alpha-Al2O3 (R-3c), La on Al's site next to Zr on Al's site, charge +2, spin 1/2, about C1 symmetry, nucleus: Zr with 6 O at 2.00 to 2.10 Å, part of the defect, 5.41 Å from the atom with the most spin by PBEsol on HSE06 geometries -> quadrupole coupling eQVzz/h of ⁹¹Zr -28.6 MHz, net spin on the atom (in its Voronoi cell) 0.000 electrons
H interstitial near the interfaces of a HfO₂/SiO₂/Si(001) gate stack, interface 1: SiO₂/top Si(001) face, depth into amorphous SiO₂: 1.3 Å, bonded neighbors: 1 Si (charge +1), 1 Si (charge -1) by r2SCAN meta-GGA (remark: one site in one model; its rebonding leaves an atom further out short of a bond; not converged with the cell's size; the same calculation in HSE06 missed its lab check) -> effective correlation energy U (charge 0) -0.21 eV
CoSi2 (Fm-3m), interstitial Re next to a vacancy of Co, in a hole beside the vacant site by DFT (PBEsol) (remark: not checked against measurements) -> formation energy relative to that of Re on Co's site -0.20 eV, formation energy relative to that of Re's most stable site (extreme Co-rich limit, where a native defect costs no energy) 0.99 eV, formation energy relative to that of Re's most stable site (extreme Si-rich limit, where a native defect costs no energy) 0.14 eV, formation energy relative to that of Re's most stable site (chemical potentials midway between their two extremes) 0.57 eV
4H-SiC, Ti_Si-P_Si pair, 4H polytype, charge 0, spin 1/2, on the quasi-cubic site of Si and the quasi-cubic site of Si, about C1 symmetry, nucleus: Si with 4 C at 1.84 to 1.91 Å, 3.02 Å from the atom with the most spin by HSE06 hybrid DFT (remark: the isotropic part lacks core polarization) -> principal ²⁹Si hyperfine value (smallest in size) -34.2 MHz, principal ²⁹Si hyperfine value (middle in size) -34.8 MHz, principal ²⁹Si hyperfine value (largest in size) -37.3 MHz
wurtzite GaN (P63mc), Si on Ga's site next to a vacancy of Ga, charge -1, C1 symmetry, local vibrational mode: the 5th highest of 6 found about its light atoms, in a phonon gap by r2SCAN meta-GGA (remark: its lab check passed, but had no case like this; the defect has a further local mode, which wasn't calculated) -> isotope shift of the harmonic wavenumber (³⁰Si in place of ²⁸Si at the defect's Si) -5.8 cm-1
fluorosilicate glass (SiOF) with 7% F (modelled as Si36F8O68), reaction Si-O + HBr → Si-Br + H-O of one molecule with one Si-O bond, at one 1.62 Å bond picked as typical, with the attacked Si bonded to 4 O, and the leaving O to 2 Si at an angle of 142° to the bond by r²SCAN+rVV10 (remark: the glass is a bond-switching model; the highest of 2 saddles) -> zero-point correction to the transition-state energy (relative to the free gas and the empty glass) 0.01 eV
gas-phase reaction cyclo[C(CO)CHCHCHCH] → cyclo[CCHCHCHCH] + CO by a collision-limit estimate on PBE0-D3(BJ) with Lindemann falloff (remark: not checked against measurements; the products need a change of spin) -> log10 of an upper bound on the rate constant in s⁻¹ (300 °C, in 100 Pa of N2) -11.1
amorphous In-Ga-O with In:Ga = 1:2, O atom (neighbours Ga at 1.83 Å (which has 4 O), In at 2.06 Å (5 O), In at 2.15 Å (5 O)), melt-quench model no. 5, without defects by r2SCAN meta-GGA (remark: not checked against measurements; a learned potential made the glass) -> initial-state O 1s binding-energy shift (relative to its element's mean in the defect-free film) 0.24 eV
a-SiO₂ with F at an areal density of 4.1 × 10¹⁴ cm⁻², etch step (*O)SiF3 + *Si-F → *O-*Si + SiF4(g), where the two that stay were already bonded before the step (SiF4 leaving, with a neighbour's F; once the site has reacted with 1 HF), four-coordinate Si site, Si-F = 1.56/1.57/1.57 Å and Si-O = 1.61 Å in the initial state, 1.61 Å bond dissociates, 1.45 nm² periodic cell by HSE06-D3(BJ)//r²SCAN+rVV10 with a CCSD(T) cluster correction (remark: r2SCAN+rVV10 missed its lab check on desorption; one patch of a glass that a learned potential made; one site of one small amorphous model; the surface is metastable, as it has a lower form) -> reaction energy (to the separated products) 3.34 eV
free-standing (001) slab of polar orthorhombic (Pca21) Hf₀.₅Zr₀.₅O₂ with 6 cation layers, c as polar axis, alternating Hf and Zr planes, 1×2 cell, positive face terminated by 2 OH⁻ and negative face by 2 H⁺, 2 Nd for Hf with 1 O vacancy per cell of 53 Å², dopants in the outermost cation layer on the negative side by r²SCAN on r²SCAN+rVV10 geometries (remark: not checked against measurements; sensitive to the arrangement of H) -> change on doping in the vacuum-level step (polarization's positive face minus polarization's negative face) 0.39 eV
substitutional Si on the C site near the Al₂O₃/4H-SiC(0001) interface, C-terminated (0001̄) 4H-SiC/Al₂O₃ interface 2, site 3.2 Å from it on the 4H-SiC side, bonded to 4 Si by HSE06 hybrid DFT (remark: one site in one model; this method missed its lab check) -> isotropic Si-29 hyperfine coupling of the atom with the most spin (charge state +1) -5.3 MHz
bare Ni(111), surface Ni atom (bonded to 9 Ni, and to N of the adsorbate; 0.1 Å above the adsorbate-free surface's top heavy atom; one of 2 alike) beside the adsorbed product of the step N2H4 → NHNH2* + H* (N2H4 dissociates at a bond to H), coverage 1.20 per nm² by r²SCAN ΔSCF on r²SCAN+rVV10 geometries (remark: its calibration, in a metal, may not carry over; the product may have lower forms; about the mean of a spin-split line) -> core-level Ni 2p3/2 binding energy (from the Fermi level, calibrated to one measured line) 852.17 eV
diamond (C), Ag_C center, q = -2, S = 1/2, approximate Cs symmetry by PBEsol on HSE06 geometries -> net spin on all the Ag atoms 0.21 electrons, net spin on all the C atoms 0.79 electrons
amorphous In-Ga-Zn oxide (In:Ga:Zn = 3:2:1), O atom (bonded to 1 Ga and 2 Zn; 3.56 Å from the defect) at interstitial H (charge -1; as H on metal; nearest metals In at 1.8 Å, In at 1.9 Å, Zn at 3.0 Å, In at 3.2 Å and Ga at 3.2 Å) by r2SCAN meta-GGA (remark: such values missed their lab check; a learned potential made the glass; usually not the lowest form at this charge; includes a lasting rearrangement of the glass) -> quadrupole coupling C_Q of ¹⁷O 4.48 MHz, field-gradient asymmetry η 0.82
O_i in a-In-Ga-O (In:Ga = 1:1), site hosting a peroxide anion at net defect charge 0, cation–O distances 1.90 Å (Ga), 2.18 and 2.53 Å (both In) for one atom, 2.13 and 2.43 Å (both In) for the other by HSE06 (relaxed in HSE06) (remark: a learned potential made the glass; not checked against measurements, and a related check on crystals missed; one site in one model) -> transition level above valence band (0/-2) 1.47 eV
Ni₃Al (Pm3̄m), L1₂, sheared along [1̄1̄2] on (111), normal and other shear stresses relaxed by DFT (PBEsol) -> strain energy (at 1.4% shear strain) 0.5 meV/atom, strain energy (at 3.5% shear strain) 2.9 meV/atom, strain energy (at 7% shear strain) 12.1 meV/atom, strain energy (at 10.5% shear strain) 28.4 meV/atom, strain energy (at 14% shear strain) 51.8 meV/atom
Ir (Fm3̄m), randomly distributed substitutional Ta on Ir sites, N_defects/N_sites = 5.8/100, static ions, directional average by PBEsol + Kubo-Greenwood (remark: spin-orbit coupling, which is left out, would probably raise it) -> residual resistivity 17.0 μΩ cm, residual resistivity per defect concentration 2.9 μΩ cm per % of sites
amorphous In-Ga-O with In:Ga = 2:1, In atom (bonded to 5 O; 2.92 Å from the defect) at an O vacancy holding one H (charge +1; as H on metal; the missing O was bonded to 1 In and 2 Ga; nearest metals Ga at 1.9 Å, Ga at 2.5 Å, In at 2.6 Å, In at 2.9 Å and Ga at 3.6 Å) by r2SCAN meta-GGA (remark: such values missed their lab check, which had only other elements; a learned potential made the glass; the sign means little, as η is near 1) -> quadrupole coupling C_Q of ¹¹⁵In 234 MHz, field-gradient asymmetry η 0.97
a-In–Ga–Zn–O with cation ratio In:Ga:Zn = 1:1:2, Zn atom (neighbours O at 1.87, 1.87 and 1.92 Å; nearest metal Zn at 2.83 Å; 2.45 Å from the defect) at an O vacancy (charge +2; the missing O was bonded to 2 In, 1 Ga and 1 Zn; nearest metals In at 2.3 Å, Zn at 2.5 Å, Ga at 2.8 Å, In at 2.8 Å and Ga at 3.0 Å) by r²SCAN ΔSCF (remark: not checked against measurements; a learned potential made the glass; without the cell's charged background, about 0.2 eV higher per unit of positive charge) -> core-level Zn 2p binding-energy shift (relative to its element's mean in the defect-free film) 1.00 eV
wurtzite AlN, Co_Al center, charge 0, spin 2, about Cs symmetry, nucleus: Al with 4 N at 1.89 to 1.90 Å, 3.11 Å from the atom with the most spin, mean of 2 alike by DD-PBE0 on HSE06 geometries (remark: the isotropic part lacks core polarization) -> isotropic ²⁷Al hyperfine coupling a 3.69 MHz, axial ²⁷Al hyperfine coupling b (A∥ = a + 2b) 0.77 MHz
surface reaction SiH₃CH₃(a) → SiH₂CH₃(a) + H(a) on the Si termination of NbSi₂(101̄2) in the presence of 13.7 preadsorbed Si atoms per nm², periodic surface cell of 1.53 square nanometres by r²SCAN+rVV10//rev-vdW-DF2 (remark: the same calculation in rev-vdW-DF2 missed its lab check on clean surfaces' barriers; the layer has a lower arrangement that the search missed; it binds differently on the clean surface) -> energy of the transition state less that on the clean surface, both relative to the gas 1.12 eV
oxygen interstitial close to the amorphous HfO₂/amorphous InGa₃Zn₂O₈ interface, 1.1 Å deep in a-InGa₃Zn₂O₈ from interface 1, 1 Hf + 1 O bonded in charge state +2, 1 Ga + 1 Hf + 1 In bonded in charge state -2 by HSE06 hybrid DFT (remark: one site in one model) -> net spin moment (charge state +1) 1 μB, length of the O atom's shortest bond, to O (charge state +1) 1.311 Å, intrinsic atomic orbital (IAO) charge of the O atom (charge state +1) -0.36 e, largest Hirshfeld spin of one atom, on O (charge state +1) 0.46 μB
Zr in place of one Pt atom 2.3 Å below the Pt(111) surface by rev-vdW-DF2 -> height of Zr above the clean surface's top atoms -2.15 Å, displacement of Zr from the lattice site 0.16 Å, distance from Zr to the nearest Pt 2.75 Å, Bader charge of Zr 1.83 e, largest displacement of a host atom 0.09 Å
adsorbate-free β-Si₃N₄(101̄0), surface N atom (bonded to 3 Si; 2.0 Å below the adsorbate-free surface's top heavy atom; N-Si 1.74 to 1.78 Å; one of 2 alike) beside reacted InMe3 (split into CH3In (on N) and 2 × CH3 (on Si)), 0.76 nm⁻² coverage by PBEsol ΔSCF on r²SCAN+rVV10 geometries (remark: its lab check passed, but had no case like this; other products may be lower) -> core-level N 1s binding energy (from the vacuum level of the adsorbate-free surface, calibrated to one measured line) 403.53 eV, core-level N 1s binding-energy shift (relative to the substrate's own line) -0.13 eV
interstitial W in organosilicate glass (SiCOH) where methyl groups number one-third of the Si atoms, charge state q = +2, lowest-energy site per supercell, averaged over supercells by r2SCAN meta-GGA (remark: the glass is a bond-switching model) -> Bader charge of W 1.92 e, net spin moment 2 μB
Sb-substituted cubic SrTiO₃ (Pm-3m) ([Sb] = 6.2×10²⁰ cm⁻³, 3.7% of Ti sites), neutral dopants in a periodic supercell, undoped r2SCAN lattice parameters, without SOC by LAK on r²SCAN geometries (remark: not checked against measurements; forms that distort the whole host were lower) -> Fermi level above the conduction band edge (undoped host with as many electrons in jellium) 0.109 eV
hydrogen at an interstitial site near the junction of orthorhombic-phase Hf₀.₅Zr₀.₅O₂(100) and amorphous Al₂O₃, 1.4 Å from interface 1 in a-Al₂O₃, bonded to 1 O for q = +1 and to 1 Hf + 1 Zr for q = -1 by HSE06 hybrid DFT (remark: one site in one model; the H stays a proton, with its electrons on the stack's own atoms; this method missed its lab check) -> isotropic Zr-91 hyperfine coupling of the atom with the most spin (charge state 0) 19.2 MHz
amorphous Al₂O₃ on an amorphous InGaZn₄O₇ substrate, O atom (bonded to 2 Al at 1.81 to 1.92 Å and 2 Zn at 1.98 to 2.17 Å; 3.4 Å from the defect's centre; at the interface) at N on O's site with added H (charge 0; 1.7 Å into the amorphous InGaZn4O7 from the interface) in a stack by HSE06 ΔSCF (remark: atoms' shifts narrowly missed their lab check; one small model of the interface) -> core-level O 1s binding-energy shift (relative to the mean line inside the atom's own layer without the defect) 0.00 eV
TaC (Fm-3m), Os migration by the vacancy mechanism, on Ta's site, paired with a vacancy of Ta by optB86b-vdW on r²SCAN geometries (remark: not checked against measurements; activation energies built on it missed their lab check) -> migration barrier (in all three dimensions) 4.79 eV, top of the highest hop in which the guest moves (above the lowest guest-vacancy pair) 3.24 eV
the reaction HCOOH* → COOH* + H* on Rh(211) precovered with 1.7 (EtCp) per nm², 1.78 nm² cell by RPBE//rev-vdW-DF2 (remark: any barrier to entering the layer is left out) -> energy of the transition state relative to the gas-phase reactant -0.06 eV
aminated monoclinic HfO₂(001) with 3.8 nm⁻² of bridging NH₂ and 3.8 nm⁻² of bridging OH, etch step *Hf + *OH + HF(g) + H2O(g) → *Hf-F + H2O(g) + H2O(g) (HF turning OH into H2O, with H2O as the proton's relay), in-plane supercell area: 1.06 nm2 by ωB97M-V//r²SCAN+rVV10 (remark: not checked against measurements; a barrierless path may exist; a higher saddle may lie on the way; other bonds change too; the path doesn't form the gaseous product; the surface is metastable, as it has a lower form) -> overall barrier (largest rise from any state to a later one, desorption included) 1.63 eV
gaseous AlCl(SH), name: chloro(sulfanyl)aluminium by binary-encounter-Bethe (BEB) theory on G0W0 levels//ωB97X-D3(BJ) (remark: not checked against measurements) -> electron-impact ionization rate coefficient (Maxwellian electrons, kT = 2 eV) 4.5e-16 m³/s, electron-impact ionization rate coefficient (Maxwellian electrons, kT = 3 eV) 3.3e-15 m³/s, electron-impact ionization rate coefficient (Maxwellian electrons, kT = 5 eV) 2e-14 m³/s, electron-impact ionization rate coefficient (Maxwellian electrons, kT = 10 eV) 9.1e-14 m³/s